* amorphous InGaZnO$_4$ (a-InGaZnO$_4$), O atom (of a hydroxyl; neighbours Zn at 2.03 Å (which has 4 O), In at 2.19 Å (5 O), Zn at 2.42 Å (5 O); H at 0.977 Å; 0.98 Å from the defect) at interstitial H (charge +1; as a hydroxyl; nearest metals Ga at 2.3 Å, Zn at 2.5 Å, Zn at 2.5 Å, In at 2.6 Å and Zn at 2.7 Å): HSE06 ΔSCF on r2SCAN geometries (remark: a learned potential made the glass; without the cell's charged background, about 0.2 eV higher per unit of positive charge) core-level O 1s binding-energy shift (relative to its element's mean in the defect-free film) 1.45 eV
* amorphous In-Ga-Zn oxide (In:Ga:Zn = 2:1:3), O atom (neighbours Zn at 1.96 Å (which has 4 O), In at 2.17 Å (6 O), In at 2.20 Å (6 O), In at 2.22 Å (6 O)), defect-free, quenched sample 1: LAK ΔSCF on r2SCAN geometries (remark: not checked against measurements; a learned potential made the glass) core-level O 1s binding-energy shift (relative to its element's mean in the defect-free film) 0.19 eV